[DFT-r2SCAN] a-HfMgO3/Ge7Sn insulator-semiconductor interface (remark: a learned potential made the glass; this method failed its lab check): volumetric mass density of the gate dielectric = 6.857 g/cm³, optical dielectric constant of the insulator = 3.622
[DFT-r2SCAN] amorphous La0.7Ta0.3O1.8 on Ge (remark: a learned potential made the glass; this method failed its lab check): volumetric mass density of the gate dielectric = 6.672 g/cm³, optical dielectric constant of the insulator = 4.055
[DFT-r2SCAN] a-Si0.6B0.4O0.72N0.72/Ge insulator-semiconductor interface (remark: a learned potential made the glass; this method failed its lab check): volumetric mass density of the gate dielectric = 2.276 g/cm³, optical dielectric constant of the insulator = 2.760
[DFT-r2SCAN] a-P0.8La0.2O2.3/1L MoS2 insulator-semiconductor interface (remark: a learned potential made the glass; this method failed its lab check): volumetric mass density of the gate dielectric = 2.716 g/cm³, optical dielectric constant of the insulator = 2.275
[DFT-r2SCAN] a-Tb2O3/4H-SiC insulator-semiconductor interface (remark: a learned potential made the glass): volumetric mass density of the gate dielectric = 7.695 g/cm³, optical dielectric constant of the insulator = 3.812
[DFT-r2SCAN] a-Zr0.8Sr0.2O1.1N0.47/GaN insulator-semiconductor interface (remark: a learned potential made the glass): volumetric mass density of the gate dielectric = 5.103 g/cm³, optical dielectric constant of the insulator = 5.008
[DFT-r2SCAN] a-Pr0.7Al0.3O1.5/GaN insulator-semiconductor interface (remark: a learned potential made the glass): volumetric mass density of the gate dielectric = 5.675 g/cm³, optical dielectric constant of the insulator = 3.821
[DFT-r2SCAN] a-Zr0.8Zn0.2O1.8/GaN insulator-semiconductor interface (remark: a learned potential made the glass): volumetric mass density of the gate dielectric = 5.345 g/cm³, optical dielectric constant of the insulator = 4.417
[DFT-r2SCAN] a-Ti0.6Zr0.4O2/1L MoTe2 insulator-semiconductor interface (remark: a learned potential made the glass; this method failed its lab check): volumetric mass density of the gate dielectric = 4.085 g/cm³, optical dielectric constant of the insulator = 4.584
[DFT-r2SCAN] a-Ge0.8Al0.2O1.9/4H-SiC insulator-semiconductor interface (remark: a learned potential made the glass): volumetric mass density of the gate dielectric = 3.437 g/cm³, optical dielectric constant of the insulator = 2.549
[DFT-r2SCAN] amorphous In0.5Ta0.5O1.71N0.19 on 4H-SiC (remark: a learned potential made the glass): volumetric mass density of the gate dielectric = 7.235 g/cm³
[DFT-r2SCAN] amorphous Y0.8Ta0.2O1.7 on GaN (remark: a learned potential made the glass): volumetric mass density of the gate dielectric = 5.761 g/cm³, optical dielectric constant of the insulator = 3.906